DFT results

Within the study of adsorption in BEEF-vdW (on RPBE's structures), the (112) surface plane of Al₄NiY [Cmcm] is found to have a Bayesian error estimate σ for the adsorption energy of chlorine (BEEF-vdW) of 0.18 eV.

Within the study of adsorption in BEEF-vdW (on RPBE's structures), the (001) surface plane of Cu₃Ni₃Ti₂ [Pmm2] (slab: large) is found to have a Bayesian error estimate σ for the adsorption energy of chlorine (BEEF-vdW) of 0.13 eV, a BEEF-vdW ensemble spread in ΔE_ads(OH) of 0.21 eV and a standard deviation of E_ads(Cl) − E_ads(OH) over the BEEF-vdW ensemble of 0.16 eV.